Calculated properties

r2SCAN gives a two-dimensional structure of MnI<sub>2</sub> (manganese iodide) (remark: not the ground state) a maximum site-projected spin moment of 4.483 Bohr magnetons.

LDA gives MnSiN2 (Pna21) (+1% biaxial strain in the (010) plane) a maximum site-projected spin moment of 4.118 Bohr magnetons.

HSEsol gives GdYN2 (P-6m2) (at 10 GPa) a maximum site-projected spin moment of 6.849 Bohr magnetons.

PBE+U gives La<sub>4</sub>MnO<sub>7</sub> (lanthanum manganese oxide) (P6<sub>3</sub>mc) a maximum site-projected spin moment of 4.500 Bohr magnetons.

r2SCAN gives KCr<sub>8</sub>O<sub>13</sub> (potassium chromium oxide) (R-3) a maximum site-projected spin moment of 2.820 Bohr magnetons.

r2SCAN predicts that MnSe (manganese selenide) (P6<sub>3</sub>/mmc) (under uniaxial strain of +1% in the [0001] direction, other dimensions fixed) has a maximum site-projected spin moment of 4.228 Bohr magnetons, an energy relative to the unstrained structure of 0.587 meV/atom and a uniaxial stress σ (positive in tension) of 1.335 GPa.

r2SCAN predicts that Ca<sub>3</sub>ScNiO<sub>6</sub> (calcium scandium nickel oxide) (R-3c) has a maximum site-projected spin moment of 0.970 Bohr magnetons.

PBE+U gives Fe<sub>2</sub>Nb<sub>2</sub>O<sub>7</sub> (iron niobium oxide) (Ima2) a maximum site-projected spin moment of 3.730 Bohr magnetons.